DFT results

At the GGA-PBEsol level, a neutral S vacancy in 2H-WS2 (P63/mmc) (24-atom cell, W-rich) (remark: doubtful: it includes the strain energy of another functional's geometry) shows a formation energy of 2.0 eV.

At the r²SCAN level, a neutral Ni-on-Ru antisite in RuNiAgAl2 (I4mm) (25-atom cell, from the pure elements) (remark: doubtful: it includes the strain energy of another functional's geometry) shows a formation energy of -0.2 eV.

At the r2SCAN+D3(BJ)-ATM+SOC level, neutral V<sub>S</sub> (site 5 of 6) in monoclinic TaMo<sub>3</sub>S<sub>6</sub>Se<sub>2</sub> (Pm, No. 6) (24-atom cell, μ<sub>i</sub> = μ<sub>i</sub>(pure element)) (remark: doubtful: it includes the strain energy of another functional's geometry) shows a formation energy of 3.5 eV.

At the LDA level, a neutral Co-on-Pd antisite (site 1 of 2) in RuCoPd2Si8 (P2/m) (24-atom cell, from the pure elements) shows a formation energy of -0.4 eV.

At the GGA-PBE level, neutral C<sub>i</sub> in trigonal HfZr<sub>2</sub>N<sub>3</sub> (P-3m1, No. 164) (36-atom cell, μ<sub>i</sub> = μ<sub>i</sub>(pure element)) shows a formation energy of 4.3 eV.

At the PBE+D3(BJ) level, a neutral Se vacancy (site 2 of 2) in gamma-GaSe (R3m) (52-atom cell, Se-rich) shows a formation energy of 2.7 eV.

According to r²SCAN, neutral H<sub>i</sub> in hcp Hf (36-atom cell, μ<sub>i</sub> = μ<sub>i</sub>(pure element)) (remark: doubtful: it includes the strain energy of another functional's geometry) has a formation energy of -0.5 eV.

According to r²SCAN, neutral V<sub>C</sub> (next to 5 Ti and 1 W) in rhombohedral Ti<sub>7</sub>WC<sub>4</sub> (R3m, No. 160) (24-atom cell, μ<sub>i</sub> = μ<sub>i</sub>(pure element)) has a formation energy of 3.0 eV.

At the GGA-PBEsol level, neutral V<sub>Mo</sub> (site 1 of 2) in hexagonal MoN (P6<sub>3</sub>/mmc, No. 194) (supercell size: 32 atoms, chemical potential limit: Mo-rich) shows a formation energy of 1.5 eV.

At the LAK level, neutral In<sub>Al</sub> (site 2 of 3) in monoclinic Sc<sub>2</sub>InAl<sub>3</sub>N<sub>6</sub> (Cm, No. 8) (36-atom cell, μ<sub>i</sub> = μ<sub>i</sub>(pure element)) (remark: doubtful: it includes the strain energy of another functional's geometry) shows a formation energy of 3.4 eV.

At the PET-OMat-S (machine-learned potential) level, neutral C<sub>i</sub> in trigonal WMoCSi (P3m1, No. 156) (36-atom cell, μ<sub>i</sub> = μ<sub>i</sub>(pure element)) shows a formation energy of 1.9 eV.

At the GGA-PBEsol level, neutral Ga<sub>Sb</sub> (site 2 of 2) in trigonal Ga<sub>3</sub>PSb<sub>2</sub> (P3m1, No. 156) (24-atom cell, μ<sub>i</sub> = μ<sub>i</sub>(pure element)) shows a formation energy of 0.9 eV.

At the MACE-MPA-0 (machine-learned potential) level, neutral Li<sub>Ti</sub> in natisite-type Li<sub>2</sub>TiSiO<sub>5</sub> (36-atom cell, μ<sub>i</sub> = μ<sub>i</sub>(pure element)) shows a formation energy of 9.5 eV.

At the PET-MAD-S 1.6 (machine-learned potential) level, a neutral S vacancy (next to 3 Mo) in MoWS4 (P-6m2) (under +1.6% of biaxial strain in the (0001) plane, 24-atom cell, from the pure elements) (remark: doubtful: it includes the strain energy of another functional's geometry) shows a formation energy of 3.0 eV.

At the GGA-PBEsol level, neutral Ge<sub>i</sub> in orthorhombic Si<sub>4</sub>CGe<sub>3</sub> (Amm2, No. 38) (32-atom cell, μ<sub>i</sub> = μ<sub>i</sub>(pure element)) shows a formation energy of 0.1 eV.

At the GGA-PBEsol level, neutral Al<sub>Y</sub> (site 2 of 2) in monoclinic Y<sub>2</sub>ScAlN<sub>4</sub> (P2/m, No. 10) (32-atom cell, μ<sub>i</sub> = μ<sub>i</sub>(pure element)) shows a formation energy of 1.6 eV.

According to LDA, a neutral Se vacancy (3-fold site) in laitakarite (Bi4Se3) (R-3m) (28-atom cell, Se-rich) has a formation energy of 1.9 eV.

At the PBE+D3(BJ) level, neutral V<sub>Se</sub> (site 2 of 3) in trigonal ordered GaSe<sub>0.75</sub>S<sub>0.25</sub> (P3m1, No. 156) (32-atom supercell at +2% equibiaxial strain parallel to (0001), pure elements as reservoirs) shows a formation energy of 3.0 eV.

At the r²SCAN level, neutral C<sub>N</sub> (site 1 of 6) in monoclinic Hf<sub>6</sub>ZrTiC<sub>2</sub>N<sub>6</sub> (Pm, No. 6) (32-atom cell, μ<sub>i</sub> = μ<sub>i</sub>(pure element)) (remark: doubtful: it includes the strain energy of another functional's geometry) shows a formation energy of 1.3 eV.

According to GGA-PBEsol, neutral Y<sub>Sc</sub> (site 1 of 2) in rhombohedral YSc<sub>2</sub>InN<sub>4</sub> (R3m, No. 160) (32-atom cell, μ<sub>i</sub> = μ<sub>i</sub>(pure element)) has a formation energy of 0.5 eV.

According to MEAM (force field), neutral Ni<sub>i</sub> in face-centered cubic Ni (27-atom cell, μ<sub>i</sub> = μ<sub>i</sub>(pure element)) has a formation energy of 7.1 eV.

At the LDA level, a neutral Sb vacancy in LaZnSbO (P4/nmm) (32-atom cell, from the pure elements) (remark: doubtful: it includes the strain energy of another functional's geometry) shows a formation energy of 2.0 eV.

At the GGA-PBE level, neutral N<sub>i</sub> in C54-TiSi<sub>2</sub> ((001) biaxial strain ε = +2.4%, 36-atom cell, Si-rich limit) shows a formation energy of 0.7 eV.

At the PET-OMat-S (machine-learned potential) level, neutral N<sub>i</sub> in hexagonal NbS<sub>2</sub> (P6<sub>3</sub>/mmc, No. 194) (supercell size: 24 atoms, chemical potential limit: Nb-rich) (remark: doubtful: it includes the strain energy of another functional's geometry) shows a formation energy of 2.0 eV.